Calculated properties

Calculations on a slab model of the tetragonal Hf0.5Zr0.5O2 (101) surface (P42/nmc, free-standing, 6 cation layers) (indexed on a 3.6 × 3.6 × 5.2 Å cell, Hf and Zr in alternate planes, with 2 H2O taken up on each face, doped with 2 Y for Hf and 1 O vacancy per 45 Å² cell, dopants in the middle layers) with r2SCAN+rVV10 (remark: not checked against measurements) yield an average effective coordination number (ECN) of yttrium atoms of 7.3, an average length of the bonds formed by yttrium of 2.323 angstrom, an average Bader effective charge of Y of 2.26 e, a closest Y···Y contact distance of 3.56 angstrom, a minimum distance r_min from Y to the O vacancy site of 3.97 angstrom and an average change in bond vectors far from the dopants of 0.11 angstrom.